Relaxed structures from a DFT study of a Si dangling bond (backed by three Si, a centre of the Pb family) near the interface of HfO2/SiO2 on Si(110)

They can include metastable forms and reference structures, such as a clean host or a free molecule. Learned potentials proposed many of the starting structures, and made any amorphous part.

A reaction's end (H5Hf34O130Si122, net moment 1 μB), relaxed in r2SCAN:
291
Lattice="10.8885 0 0 0 11.549 0 -0.6497 0.8591 35.8661" pbc="T T T"
Si 2.389 5.864 0.157
Si 2.539 9.864 0.241
Si 6.747 3.96 0.341
Si 8.014 5.989 0.291
Si 1.16 7.918 0.3
Si 7.897 10.05 0.334
Si 6.762 7.981 0.352
Si 1.226 0.23 0.547
Si 6.486 0.383 0.515
Si 2.577 2.142 0.453
Si 8.097 2.051 0.502
Si 1.098 3.949 0.523
Si 3.914 5.968 2.073
Si 5.292 7.912 2.188
Si 3.874 9.805 2.221
Si 5.342 4.071 2.266
Si 9.335 5.975 2.283
Si 10.713 7.918 2.272
Si 9.328 9.86 2.265
Si 5.171 0.21 2.394
Si 10.77 0.175 2.447
Si 9.433 2.099 2.405
Si 3.92 2.183 2.366
Si 10.697 4.053 2.441
Si 2.585 5.99 4.11
Si 6.631 0.19 4.238
Si 7.98 2.122 4.249
Si 6.652 4.074 4.221
Si 7.997 5.999 4.211
Si 1.18 7.895 4.202
Si 6.605 7.896 4.172
Si 2.562 9.797 4.2
Si 7.984 9.81 4.203
Si 1.244 0.191 4.306
Si 2.542 2.161 4.267
Si 1.205 4.09 4.305
Si 5.281 4.067 6.134
Si 3.907 5.983 6.094
Si 9.351 5.993 6.142
Si 5.274 7.895 6.11
Si 10.734 7.898 6.147
Si 3.928 9.816 6.132
Si 9.35 9.815 6.141
Si 5.275 0.202 6.151
Si 10.715 0.197 6.16
Si 3.931 2.14 6.158
Si 9.36 2.134 6.174
Si 10.717 4.072 6.217
Si 1.219 0.198 8.033
Si 6.604 7.895 8.041
Si 6.626 0.209 8.072
Si 2.568 2.135 8.076
Si 7.995 2.135 8.106
Si 1.203 4.055 8.142
Si 6.632 4.058 8.064
Si 2.573 5.968 8.069
Si 7.984 5.99 8.051
Si 1.222 7.908 8.064
Si 2.578 9.828 8.072
Si 7.97 9.814 8.067
Si 9.408 6.002 9.918
Si 10.69 11.734 9.874
Si 3.888 2.143 10.028
Si 9.398 2.129 10.018
Si 5.305 4.033 10.011
Si 3.911 5.936 10.037
Si -0.143 7.924 9.975
Si 5.242 7.891 9.964
Si 3.906 9.833 10.041
Si 9.344 9.822 9.982
Si 5.266 11.759 9.992
Si -0.168 4.078 10.075
Si 6.85 4.025 11.818
Si 8.086 6.001 11.815
Si 6.697 7.881 11.792
Si 1.115 11.738 11.758
Si 2.359 2.175 11.855
Si 1.239 7.875 11.884
Si 6.666 11.776 11.873
Si 8.11 2.063 11.992
Si 2.539 5.946 11.994
Si 8.029 9.827 11.952
Si 2.517 9.852 11.982
Si 1.022 4.076 12.134
Si 5.362 4.101 13.539
Si 5.146 0.446 13.626
Si 3.819 2.345 13.605
Si 5.376 8.008 13.69
Si -0.13 11.714 13.714
Si 4.06 6.011 13.81
Si 9.28 6.003 13.823
Si -0.072 7.788 13.799
Si 4.095 9.93 13.762
Si 9.49 9.691 13.852
Si 9.225 1.901 14.127
Si 10.444 3.997 14.167
O 1.242 11.848 14.68
H 5.848 0.725 14.881
H 8.287 6.223 14.912
O 6.356 8.327 14.971
O 3.269 2.784 15.135
O 5.619 3.953 15.21
O 0.847 7.81 15.199
O 3.492 5.479 15.301
O 8.756 9.335 15.296
O 8.238 1.478 15.409
O 3.855 9.715 15.39
O 0.264 4.234 15.669
Si 4.091 4.033 15.852
Si 7.273 9.227 15.943
O 6.837 10.787 16.111
Si 1.248 11.538 16.255
O 0.423 10.154 16.409
Si 7.608 0.581 16.631
Si 0.924 8.624 16.586
Si 3.444 9.92 16.918
O 0.491 1.16 17.008
O 2.69 11.359 16.953
Si -0.123 4.508 17.205
O 2.418 8.685 17.213
O 4.037 3.922 17.442
O 9.412 5.397 17.357
O 7.191 8.493 17.363
O 6.525 1.412 17.532
O 8.781 11.643 17.644
O -0.052 8.012 17.691
O 10.412 3.176 18.047
O 1.071 5.256 18.01
O 4.535 9.934 18.115
Si 0.469 1.931 18.404
O 7.053 5.882 18.642
Si 8.644 5.758 18.712
O 1.931 2.312 19.009
Si 6.51 1.799 19.115
O 8.982 7.331 19.176
Hf 6.852 7.934 19.192
Si 10.481 8.004 19.247
O 7.31 3.161 19.347
Hf 3.646 3.717 19.356
Hf 9.116 11.131 19.502
O -0.116 1.012 19.643
Si 1.255 5.55 19.617
O 4.773 7.906 19.668
Si 4.229 9.485 19.667
O 5 2.057 19.753
O 2.841 5.587 19.856
O 7.713 9.62 19.898
O 7.254 0.609 19.979
O 0.589 6.989 20.006
O 10.38 9.446 19.975
O 9.001 4.984 20.092
O 2.73 9.802 20.128
O 0.583 4.368 20.487
O 5.024 4.776 20.503
Hf 7 4.549 20.73
O 5.228 10.119 20.767
O 6.703 6.718 21.017
Hf 1.61 1.464 21.071
O 2.991 2.96 21.143
Hf 4.485 6.635 21.416
O 9.035 11.292 21.54
Hf 6.913 10.765 21.624
O 3.176 12.031 21.789
Hf 10.097 4.658 21.93
Hf 4.589 2.107 21.98
O 3.086 7.963 22.02
O 0.722 11.201 21.992
O 6.39 3.059 22.063
O 9.545 7.443 22.096
Hf 2.485 9.997 22.14
Hf 9.993 9.432 22.239
O 8.075 5.023 22.533
O 7.798 9.21 22.616
O 5.654 12.014 22.631
O 9.442 2.873 22.689
O 1.011 2.169 22.82
O 3.399 5.572 22.796
Hf 7.734 7.12 22.82
O 0.945 8.78 22.949
O 0.518 5.546 23.002
O 5.604 7.395 23.105
Hf 10.135 0.88 23.227
Hf 1.781 6.978 23.457
O 3.76 2.889 23.725
Hf 7.576 2.908 23.755
O 3.778 10.018 23.758
O 8.223 0.968 23.877
O 9.801 10.495 23.9
O 5.983 4.675 24.45
Hf 4.017 4.832 24.533
Hf 4.876 8.492 24.62
O 6.279 10.128 24.622
Hf 4.956 11.679 24.574
Hf 1.9 2.301 24.736
O 6.052 1.87 24.81
O 8.334 6.712 24.757
O 3.33 7.117 24.838
O 0.179 1.162 25.007
O 3.115 0.774 25.249
O 2.081 4.282 25.265
O 0.685 6.812 25.364
Hf 8.268 10.541 25.401
O 7.963 3.512 25.652
Hf 7.148 5.438 26.024
O 5.867 7.082 26
O 9.69 9.207 25.998
Hf 9.792 7.33 26.123
O 8.866 12.038 26.471
O 3.9 5.409 26.648
O 4.504 9.236 26.591
O 5.238 11.8 26.63
Hf 6.456 2.323 26.753
Hf 1.753 5.677 26.8
O 1.596 2.058 26.881
Hf -0.118 12.081 27.043
O 7.363 9.855 27.076
O 4.411 2.557 27.203
O 8.574 6.135 27.337
Hf 3.241 0.796 27.407
O 6.248 4.254 27.422
O 1.729 10.842 27.36
Hf 4.456 7.344 27.458
O 0.142 4.677 27.563
O 2.44 7.545 27.604
Hf 5.714 10.214 27.919
O -0.139 7.422 27.991
Hf 1.109 9.045 28.253
Hf 4.401 4.186 28.417
O 6.824 1.542 28.507
O -0.443 1.771 28.476
O 2.459 4.559 28.474
O -0.509 10.469 28.459
Hf 1.037 3.046 28.698
O 5.332 8.512 28.933
Hf 9.773 5.669 28.979
O 4.915 6.065 29.024
O 4.277 11.434 29.015
O 2.619 1.83 29.266
O 8.256 4.616 29.728
O 8.054 11.247 29.732
Si 9.546 10.64 29.848
Si 7.311 1.12 29.979
O 0.193 4.33 30.131
O 1.725 8.99 30.061
O 4.693 3.281 30.299
O 9.35 9.161 30.371
Hf 4.097 1.137 30.588
O 8.332 2.181 30.616
Hf 5.372 7.224 30.63
O 9.78 6.712 30.667
O 6.022 0.896 30.92
O 7.271 7.557 30.884
O -0.424 11.508 30.851
Si 8.171 3.729 31.068
Si 8.818 7.887 31.18
O 3.982 8.404 31.337
Si 2.391 8.492 31.468
O 0.448 2.316 31.659
Si 0.055 3.895 31.705
Si 5.192 4.036 31.699
O 4.829 5.583 31.682
O 6.789 3.89 31.882
O 1.795 7.039 31.874
Si -0.207 0.897 32.13
O 9.389 4.065 32.11
O 3.283 11.77 32.119
O 1.103 4.666 32.66
O 1.992 9.498 32.66
O 4.415 3.098 32.798
O 8.911 8.287 32.751
O 9.282 1.1 32.914
Si 2.279 11.014 33.137
O 0.855 11.772 33.129
Si 1.286 6.21 33.153
H 6.255 7.722 33.181
H 5.543 7.571 33.345
O -0.182 6.643 33.64
Si 9.563 7.676 34.076
Si 4.345 3.062 34.428
O 2.272 6.43 34.447
Si 8.953 1.154 34.488
O 2.76 10.927 34.697
O 8.123 2.494 34.897
O 2.801 3.075 34.909
O 5.107 4.414 34.931
O 8.432 6.872 34.906
O 8.171 11.331 34.889
O 5.024 1.695 34.991
O 10.24 8.847 34.971
O -0.525 1.273 35.228
H -0.505 4.63 35.257

A reaction's end (H5Hf34O130Si122, net moment 1 μB), relaxed in r2SCAN:
291
Lattice="10.8885 0 0 0 11.549 0 -0.6497 0.8591 35.8661" pbc="T T T"
Si 1.257 7.889 0.243
Si 2.572 9.874 0.216
H 3.924 6.015 0.319
Si 8.049 6.029 0.279
Si 6.75 8.004 0.323
Si 6.795 3.99 0.367
Si 7.971 10.059 0.404
Si 2.664 2.145 0.501
Si 1.289 4.018 0.515
Si 1.282 0.255 0.555
Si 6.567 0.402 0.566
Si 8.16 2.088 0.557
Si 10.822 7.915 2.25
Si 3.928 9.833 2.22
Si 5.439 4.078 2.344
Si 9.406 6.003 2.261
Si 5.392 7.978 2.282
Si 9.418 9.86 2.307
Si 5.244 0.226 2.435
Si 4.001 2.201 2.415
Si 9.541 2.159 2.425
Si 10.826 4.122 2.416
Si 10.829 0.199 2.455
Si 4.127 6.016 2.532
Si 8.089 6.023 4.22
Si 1.244 7.928 4.228
Si 6.719 7.942 4.23
Si 2.628 9.827 4.212
Si 1.308 0.218 4.318
Si 6.732 0.215 4.263
Si 8.093 2.148 4.285
Si 2.608 2.187 4.301
Si 1.268 4.116 4.341
Si 6.758 4.086 4.277
Si 2.638 6.025 4.327
Si 8.099 9.843 4.264
Si 5.353 7.924 6.147
Si 4.004 9.845 6.144
Si -0.084 0.224 6.194
Si 5.359 0.229 6.17
Si 9.442 2.15 6.222
Si 4.006 2.163 6.186
Si 5.36 4.089 6.177
Si 3.994 6.009 6.24
Si 9.427 6.019 6.162
Si -0.084 7.928 6.179
Si 9.438 9.85 6.202
Si -0.104 4.093 6.252
Si 1.303 0.223 8.063
Si 6.691 0.232 8.105
Si 2.647 2.161 8.106
Si 8.062 2.155 8.141
Si 6.704 4.078 8.104
Si 8.051 6.015 8.069
Si 1.298 7.932 8.094
Si 6.676 7.924 8.076
Si 8.039 9.843 8.11
Si 2.657 9.851 8.092
Si 1.277 4.077 8.175
Si 2.645 5.992 8.174
Si 9.475 6.026 9.934
Si -0.128 11.756 9.894
Si 9.465 2.147 10.046
Si -0.078 7.95 9.997
Si 5.307 7.913 9.994
Si 9.412 9.847 10.018
Si 5.328 11.78 10.022
Si 3.956 2.166 10.059
Si -0.107 4.098 10.097
Si 5.373 4.055 10.05
Si 3.981 5.958 10.117
Si 3.972 9.854 10.066
Si 6.917 4.046 11.849
Si 8.148 6.024 11.828
Si 6.762 7.905 11.814
Si 1.176 11.758 11.781
Si 2.414 2.197 11.873
Si 1.299 7.897 11.907
Si 6.727 11.797 11.903
Si 8.171 2.081 12.014
Si 2.591 5.966 12.048
Si 8.09 9.849 11.982
Si 2.577 9.873 12.003
Si 1.075 4.096 12.157
Si 5.197 0.473 13.646
Si 3.874 2.373 13.616
Si 5.422 4.126 13.564
Si 5.428 8.027 13.701
Si -0.078 11.728 13.732
Si 4.113 6.034 13.846
Si 9.335 6.02 13.835
Si -0.018 7.803 13.815
Si 4.152 9.953 13.781
Si 9.545 9.706 13.879
Si 9.275 1.915 14.145
Si 10.49 4.009 14.175
O 1.297 11.849 14.694
H 5.875 0.778 14.909
H 8.339 6.24 14.921
O 6.412 8.328 14.981
O 3.317 2.81 15.144
O 5.673 3.967 15.235
O 0.906 7.814 15.212
O 3.555 5.505 15.34
O 8.808 9.348 15.322
O 8.271 1.499 15.416
O 3.901 9.736 15.408
O 0.307 4.245 15.678
Si 4.143 4.049 15.87
Si 7.317 9.241 15.948
O 6.869 10.798 16.09
Si 1.283 11.54 16.269
O 0.464 10.153 16.423
Si 7.625 0.595 16.624
Si 0.971 8.625 16.601
Si 3.483 9.935 16.933
O 0.502 1.158 17.002
O 2.721 11.37 16.977
Si -0.106 4.512 17.208
O 2.464 8.694 17.227
O 9.428 5.401 17.349
O 7.221 8.518 17.373
O 6.529 1.411 17.524
O 4.075 3.925 17.457
O 8.791 11.651 17.641
O -0.011 8.004 17.696
O 10.413 3.176 18.037
O 1.085 5.254 18.021
O 4.574 9.95 18.131
Si 0.465 1.93 18.398
O 7.057 5.886 18.625
Si 8.648 5.761 18.698
O 1.927 2.311 19.003
Si 6.503 1.794 19.109
O 8.99 7.333 19.16
Hf 6.851 7.935 19.187
Si 10.49 7.999 19.244
O 7.306 3.155 19.34
Hf 3.641 3.713 19.356
Hf 9.11 11.123 19.494
O -0.122 1.011 19.635
Si 1.256 5.548 19.628
O 4.992 2.052 19.746
O 4.767 7.9 19.653
Si 4.237 9.481 19.671
O 2.842 5.59 19.87
O 7.715 9.612 19.911
O 7.243 0.599 19.972
O 0.586 6.983 20.019
O 10.384 9.445 19.965
O 8.997 4.984 20.078
O 2.735 9.808 20.114
O 0.58 4.359 20.483
O 5.019 4.771 20.496
Hf 6.995 4.548 20.714
O 5.231 10.093 20.787
O 6.694 6.716 21
Hf 1.601 1.46 21.057
O 2.981 2.957 21.139
Hf 4.466 6.628 21.4
O 9.034 11.288 21.528
Hf 6.911 10.767 21.631
O 3.164 12.028 21.782
Hf 10.082 4.644 21.916
Hf 4.575 2.106 21.98
O 6.378 3.053 22.041
O 3.067 7.957 21.998
O 0.714 11.199 21.975
O 9.529 7.442 22.075
Hf 2.473 9.994 22.125
Hf 9.986 9.424 22.222
O 8.062 5.02 22.519
O 7.8 9.215 22.629
O 5.629 12.007 22.613
O 9.417 2.862 22.67
O 0.984 2.168 22.798
O 3.374 5.569 22.783
Hf 7.718 7.122 22.798
O 0.931 8.778 22.931
O 0.493 5.539 22.99
O 5.586 7.396 23.086
Hf 10.112 0.872 23.193
Hf 1.759 6.973 23.435
O 3.725 2.889 23.716
Hf 7.553 2.893 23.729
O 3.751 10.007 23.748
O 8.186 0.943 23.828
O 9.799 10.49 23.884
O 5.946 4.672 24.413
Hf 3.979 4.827 24.522
Hf 4.849 8.478 24.606
O 6.251 10.113 24.582
Hf 4.937 11.665 24.554
Hf 1.871 2.294 24.713
O 8.297 6.725 24.735
O 6.012 1.869 24.761
O 3.296 7.117 24.82
O 0.132 1.162 24.978
O 3.091 0.753 25.218
O 2.038 4.274 25.245
O 0.65 6.814 25.337
Hf 8.243 10.505 25.347
O 7.921 3.501 25.629
Hf 7.105 5.431 25.986
O 5.818 7.063 25.977
O 9.711 9.211 25.984
Hf 9.759 7.328 26.098
O 8.794 12.006 26.436
O 3.84 5.405 26.635
O 4.484 9.227 26.587
O 5.252 11.792 26.61
Hf 6.397 2.33 26.707
O 1.553 2.029 26.833
Hf 1.699 5.678 26.782
O 7.334 9.757 26.994
Hf -0.176 12.046 26.992
O 4.34 2.549 27.136
O 8.523 6.129 27.303
O 1.661 10.831 27.301
Hf 3.21 0.766 27.362
O 6.166 4.264 27.362
Hf 4.42 7.327 27.446
O 0.089 4.649 27.499
O 2.408 7.548 27.593
Hf 5.731 10.177 27.902
O -0.162 7.376 27.958
Hf 1.049 9.047 28.183
O -0.495 1.728 28.429
Hf 4.337 4.15 28.393
O 10.296 10.432 28.422
O 6.706 1.681 28.518
O 2.4 4.541 28.453
Hf 0.983 3.015 28.617
Hf 9.702 5.635 28.933
O 5.35 8.473 28.921
O 4.855 6.026 29.005
O 4.238 11.396 28.962
O 2.572 1.796 29.2
O 7.888 11.246 29.525
O 8.188 4.55 29.652
Si 9.356 10.575 29.743
Si 7.207 1.121 29.931
O 0.085 4.264 30.039
O 1.659 9.103 29.993
O 9.003 9.096 30.187
O 4.585 3.249 30.298
Hf 4.024 1.089 30.536
O 8.268 2.116 30.604
O 9.627 6.697 30.605
Hf 5.274 7.169 30.623
O 10.2 11.39 30.846
O 5.946 0.857 30.896
Si 8.097 3.683 31.004
O 7.123 7.474 31.123
Si 8.683 7.868 31.168
O 3.857 8.327 31.285
Si 2.267 8.476 31.372
O 0.341 2.211 31.535
Si -0.041 3.791 31.596
O 1.55 7.035 31.595
Si 5.118 4.003 31.686
O 4.729 5.545 31.685
O 6.72 3.876 31.809
O 9.316 4.01 32.043
O 3.19 11.703 32.039
Si -0.334 0.816 32.067
O 1.029 4.596 32.485
O 1.922 9.417 32.635
O 8.996 8.393 32.676
O 4.425 3.067 32.834
O 9.231 1.115 32.941
Si 1.129 6.166 32.885
O 0.757 11.679 33.023
Si 2.194 10.953 33.071
O -0.302 6.55 33.511
Si 9.563 7.689 33.999
O 2.204 6.429 34.062
Si 9.011 1.183 34.532
Si 4.409 3.047 34.462
O 2.708 10.937 34.622
O 8.39 6.95 34.832
O -0.561 8.781 34.922
O 5.115 1.693 35.028
O 8.191 2.521 34.958
O 2.87 3.043 34.95
O 5.156 4.408 34.967
H 5.175 8.865 35.015
O 8.273 11.351 34.98
O -0.423 1.325 35.192
H -0.335 4.67 35.269
Si 1.885 6.747 35.658

A reaction's end (H3Hf34O130Si122, net moment 1 μB), relaxed in r2SCAN:
289
Lattice="10.8885 0 0 0 11.549 0 -0.6497 0.8591 35.8661" pbc="T T T"
Si 2.398 5.851 0.159
Si 2.542 9.864 0.241
Si 6.752 3.958 0.331
Si 8.016 5.991 0.255
Si 1.179 7.909 0.308
Si 6.753 7.975 0.313
Si 7.899 10.041 0.329
Si 1.227 0.226 0.548
Si 6.49 0.376 0.514
Si 8.097 2.048 0.506
Si 2.58 2.134 0.454
Si 1.101 3.94 0.523
Si 3.922 5.962 2.07
Si 5.3 7.907 2.169
Si 3.882 9.801 2.216
Si 5.35 4.069 2.261
Si 9.335 5.974 2.26
Si 10.72 7.912 2.271
Si 9.33 9.85 2.262
Si 5.176 0.206 2.393
Si 10.766 0.17 2.443
Si 9.433 2.096 2.407
Si 3.927 2.181 2.363
Si 10.696 4.05 2.436
Si 2.589 5.986 4.107
Si 6.635 0.185 4.236
Si 7.982 2.118 4.25
Si 6.657 4.071 4.216
Si 8.003 5.996 4.196
Si 1.185 7.89 4.202
Si 6.609 7.892 4.16
Si 2.565 9.793 4.194
Si 7.988 9.805 4.2
Si 1.247 0.186 4.298
Si 2.544 2.158 4.261
Si 1.206 4.088 4.3
Si 5.277 0.199 6.147
Si 5.284 4.064 6.129
Si 3.91 5.98 6.09
Si 9.355 5.99 6.132
Si 5.277 7.891 6.099
Si 10.737 7.895 6.145
Si 3.931 9.813 6.126
Si 9.354 9.811 6.137
Si 10.72 0.194 6.155
Si 3.933 2.137 6.152
Si 9.364 2.13 6.173
Si 10.72 4.069 6.213
Si 1.222 0.195 8.029
Si 7.987 5.987 8.042
Si 6.607 7.892 8.032
Si 6.629 0.206 8.069
Si 2.571 2.133 8.072
Si 7.998 2.133 8.103
Si 1.206 4.052 8.137
Si 6.635 4.055 8.059
Si 2.576 5.966 8.065
Si 1.224 7.905 8.061
Si 2.582 9.824 8.067
Si 7.973 9.811 8.062
Si 9.41 6 9.911
Si 10.694 11.732 9.869
Si 3.891 2.141 10.024
Si 9.401 2.127 10.015
Si 5.308 4.031 10.007
Si 3.914 5.935 10.033
Si -0.141 7.922 9.972
Si 5.246 7.889 9.957
Si 3.909 9.83 10.037
Si 9.347 9.82 9.978
Si 5.268 11.757 9.988
Si -0.165 4.076 10.071
Si 6.852 4.024 11.814
Si 8.088 6 11.81
Si 6.7 7.879 11.786
Si 1.118 11.737 11.754
Si 2.362 2.174 11.852
Si 1.241 7.873 11.881
Si 8.031 9.826 11.947
Si 6.668 11.775 11.87
Si 8.112 2.062 11.988
Si 2.543 5.945 11.991
Si 2.519 9.85 11.977
Si 1.024 4.076 12.131
Si 5.365 4.1 13.536
Si 5.147 0.444 13.622
Si 3.822 2.345 13.603
Si 5.379 8.008 13.684
Si -0.128 11.715 13.71
Si 4.063 6.01 13.808
Si 9.282 6.004 13.818
Si -0.07 7.789 13.794
Si 9.492 9.692 13.848
Si 4.096 9.927 13.756
Si 9.226 1.902 14.123
Si 10.445 3.998 14.163
O 1.244 11.851 14.676
H 5.849 0.719 14.879
H 8.29 6.224 14.908
O 6.361 8.331 14.962
O 3.272 2.784 15.133
O 5.622 3.953 15.208
O 0.848 7.812 15.195
O 3.496 5.479 15.299
O 8.759 9.338 15.294
O 8.239 1.48 15.405
O 3.857 9.71 15.385
O 0.264 4.235 15.666
Si 4.095 4.033 15.85
Si 7.276 9.229 15.938
O 6.841 10.788 16.111
Si 1.252 11.54 16.251
O 0.426 10.157 16.405
Si 7.61 0.584 16.629
Si 0.924 8.626 16.582
Si 3.446 9.918 16.912
O 2.696 11.359 16.946
O 0.499 1.163 17.007
Si -0.121 4.509 17.202
O 2.418 8.686 17.209
O 4.04 3.923 17.44
O 9.413 5.398 17.355
O 7.191 8.491 17.357
O 6.526 1.415 17.529
O 8.786 11.65 17.641
O -0.053 8.016 17.686
O 10.416 3.177 18.045
O 1.072 5.259 18.006
O 4.536 9.931 18.11
Si 0.474 1.934 18.403
O 7.054 5.885 18.64
Si 8.645 5.76 18.71
O 1.935 2.317 19.011
Si 6.511 1.803 19.112
O 8.983 7.334 19.173
Hf 6.853 7.937 19.187
Si 10.482 8.006 19.243
O 7.31 3.166 19.343
Hf 3.65 3.719 19.356
Hf 9.12 11.137 19.499
O -0.11 1.015 19.642
Si 1.257 5.553 19.613
O 4.773 7.907 19.666
Si 4.228 9.485 19.662
O 5.003 2.059 19.753
O 2.844 5.588 19.853
O 7.715 9.625 19.887
O 7.257 0.613 19.975
O 0.591 6.992 20.001
O 10.382 9.45 19.97
O 9.002 4.988 20.09
O 2.731 9.804 20.126
O 0.585 4.372 20.484
O 5.026 4.779 20.504
Hf 7.002 4.552 20.728
O 5.229 10.122 20.76
O 6.705 6.721 21.014
Hf 1.613 1.469 21.073
O 2.996 2.963 21.145
Hf 4.488 6.639 21.417
O 9.037 11.297 21.537
Hf 6.914 10.766 21.614
O 3.179 12.034 21.787
Hf 10.1 4.664 21.927
Hf 4.592 2.11 21.985
O 3.088 7.967 22.017
O 0.725 11.204 21.991
O 6.394 3.061 22.059
O 9.549 7.446 22.09
Hf 2.49 10 22.139
Hf 9.996 9.434 22.232
O 8.078 5.026 22.534
O 7.799 9.212 22.601
O 5.659 12.013 22.629
O 9.449 2.875 22.682
O 1.017 2.168 22.828
O 3.402 5.576 22.799
Hf 7.737 7.127 22.814
O 0.948 8.785 22.947
O 0.522 5.551 22.999
O 5.607 7.405 23.102
Hf 10.14 0.882 23.229
Hf 1.784 6.983 23.456
O 3.758 2.892 23.728
Hf 7.583 2.915 23.748
O 3.786 10.024 23.757
O 8.234 0.978 23.89
O 9.796 10.493 23.894
O 5.982 4.688 24.444
Hf 4.015 4.834 24.536
Hf 4.881 8.496 24.62
O 6.29 10.13 24.623
Hf 4.973 11.682 24.578
Hf 1.907 2.297 24.744
O 6.051 1.882 24.793
O 8.338 6.739 24.755
O 3.332 7.128 24.836
O 0.186 1.15 25.011
O 3.13 0.77 25.258
O 2.078 4.28 25.271
O 0.685 6.815 25.363
Hf 8.28 10.544 25.405
O 7.963 3.525 25.646
Hf 7.153 5.452 26.013
O 5.866 7.088 25.998
O 9.725 9.229 26.008
Hf 9.798 7.348 26.124
O 8.869 12.036 26.486
O 3.891 5.418 26.648
O 4.513 9.243 26.601
O 5.274 11.812 26.638
Hf 6.45 2.348 26.738
Hf 1.746 5.68 26.805
O 1.597 2.05 26.885
Hf -0.108 12.07 27.049
O 7.374 9.824 27.065
O 4.4 2.57 27.176
O 8.578 6.146 27.333
Hf 3.256 0.798 27.411
O 6.231 4.281 27.4
O 1.738 10.842 27.375
Hf 4.46 7.343 27.46
O 0.139 4.668 27.564
O 2.448 7.552 27.606
Hf 5.735 10.207 27.922
O -0.122 7.414 27.987
Hf 1.119 9.045 28.26
Hf 4.395 4.181 28.414
O 6.803 1.66 28.527
O -0.432 1.755 28.488
O 2.456 4.56 28.475
O -0.509 10.453 28.465
Hf 1.036 3.045 28.7
O 5.359 8.503 28.941
Hf 9.77 5.674 28.977
O 4.9 6.059 29.027
O 4.297 11.439 29.016
O 2.634 1.836 29.261
O 8.021 11.296 29.638
O 8.251 4.624 29.729
Si 9.486 10.631 29.815
Si 7.302 1.164 29.968
O 0.191 4.339 30.13
O 1.729 8.976 30.073
O 4.686 3.293 30.303
O 9.168 9.157 30.295
Hf 4.103 1.141 30.591
O 8.342 2.191 30.629
O 9.749 6.74 30.648
Hf 5.351 7.213 30.637
O 6.028 0.913 30.924
O -0.497 11.459 30.862
Si 8.169 3.742 31.073
O 7.22 7.51 31.051
Si 8.778 7.894 31.197
O 3.985 8.399 31.369
Si 2.39 8.48 31.485
O 0.419 2.298 31.619
Si 0.05 3.885 31.698
Si 5.186 4.04 31.707
O 4.815 5.587 31.709
O 6.784 3.898 31.883
O 1.797 7.024 31.879
Si -0.236 0.882 32.11
O 9.389 4.077 32.112
O 3.277 11.761 32.108
O 1.105 4.644 32.658
O 9.004 8.353 32.734
O 1.983 9.49 32.67
O 4.415 3.085 32.797
O 9.271 1.108 32.916
Si 2.267 11.013 33.127
O 0.843 11.767 33.097
Si 1.289 6.188 33.156
O -0.179 6.627 33.643
Si 9.584 7.687 34.065
Si 4.345 3.05 34.428
O 2.275 6.406 34.449
Si 8.958 1.154 34.491
O 2.746 10.942 34.688
O 8.132 2.493 34.905
O 2.801 3.062 34.907
O 5.107 4.402 34.928
O 8.421 6.891 34.86
O 8.181 11.33 34.893
O 5.027 1.683 34.989
O -0.63 8.838 34.985
O -0.511 1.27 35.217
H -0.5 4.624 35.256
